Calculated properties

According to HSE06 on r2SCAN geometries, a Ga atom (bonded to 5 O at 1.81 to 2.11 Å) in indium gallium oxide (amorphous, 1 In per 1 Ga) (quenched sample no. 7, free of defects) (remark: such values missed their lab check; a learned potential made the glass) has a ⁷¹Ga quadrupole coupling constant (C_Q) of -33.0 MHz.
According to HSE06 on r2SCAN geometries, a Ga atom (bonded to 4 O; to 5 O without the defect; 2.63 Å from the defect) at an O vacancy holding one H (charge -1; as H on metal; the missing O was bonded to 3 Ga; nearest metals Ga at 1.4 Å, Ga at 1.5 Å, Ga at 2.6 Å, Ga at 2.8 Å and Ga at 3.4 Å) in non-crystalline Ga₂O₃ (remark: such values missed their lab check; a learned potential made the glass; the structure isn't a minimum in HSE06; metals trap two of the electrons) has a ⁷¹Ga quadrupole coupling constant (C_Q) of 47.6 MHz.
At the LAK on r2SCAN geometries level, a Ga atom (bonded to 4 O; 3.28 Å from the defect) at an O vacancy (charge +2; the missing O was bonded to 3 Ga; nearest metals Ga at 1.8 Å, Ga at 1.9 Å, Ga at 2.6 Å, Ga at 3.2 Å and Ga at 3.3 Å) in amorphous Ga-Zn oxide (Ga:Zn = 5:1) (remark: such values missed their lab check; a learned potential made the glass; includes a lasting rearrangement of the glass; the sign means little, as η is near 1) shows a ⁷¹Ga quadrupole coupling constant (C_Q) of 14.6 MHz.
At the DFT-r2SCAN level, a Ga atom (bonded to 4 O; to 5 O without the defect; 3.77 Å from the defect) at an O vacancy with one H 2.7 Å away (charge -1; as H on metal; the missing O was bonded to 1 In and 3 Zn; the metals nearest to the vacant site are In at 1.4 Å, Zn at 2.2 Å, Zn at 2.4 Å, Zn at 3.0 Å and In at 3.2 Å) in non-crystalline InGaZnO₄ (remark: such values missed their lab check; a learned potential made the glass; metals trap two of the electrons, and in HSE06 such forms are almost never as stable as charge +1; includes a lasting rearrangement of the glass) shows a ⁷¹Ga quadrupole coupling constant (C_Q) of 27.4 MHz and an asymmetry ηQ of the quadrupole coupling tensor of 0.22.